Computed values

Calculations on the tungsten–vacancy complex (W$_\text{Hf}$–V$_\text{O}$) in ordered Hf$_{0.5}$Zr$_{0.5}$O$_2$ (Pc, no. 7) (polar orthorhombic phase, Hf and Zr in alternate (001) planes, charge +2, on the O site with 2 Hf at 2.13 to 2.25 Å and 2 Zr at 2.13 to 2.26 Å, atom: W with 6 O at 1.85 to 2.19 Å, part of the defect) with HSE06 ΔSCF on r²SCAN geometries (remark: such values missed their lab check, which had only other elements; the ground state's spin is unsure) yield a W 4f BE shift referenced to the tungsten-on-hafnium defect with charge +2 of -2.07 eV.